DFT results

| Crystal | Symmetry | Case | Method | Result |
|---|---|---|---|---|
| RbReCl6 | R-3 | -1% biaxial strain in the (10-10) plane | r2SCAN meta-GGA | minimum optical phonon frequency ω$_{min}$ at the Γ point (imaginary modes negative) 44.24 cm-1 |
| Ag$_2$RuZr | #139 | - | DFT (PBEsol) | minimum optical phonon frequency ω$_{min}$ at the Γ point (imaginary modes negative) 122.4 cm-1; ρ$_{ph}$(300 K) in the ab plane 25.30 uOhm cm; phonon-induced electrical resistivity in the c direction at 300 K 12.59 uOhm cm; λ$_e$-ph 0.180; electron MFP at 300 K 12.82 nm |
| Ge3Si3C2 | Pmm2 | at 6 GPa | DFT (PBEsol) | minimum optical phonon frequency ω$_{min}$ at the Γ point (imaginary modes negative) 72.15 cm-1 |
| Y3Sc2AlN6 | P3m1 | - | r2SCAN meta-GGA | minimum optical phonon frequency ω$_{min}$ at the Γ point (imaginary modes negative) 87.44 cm-1 |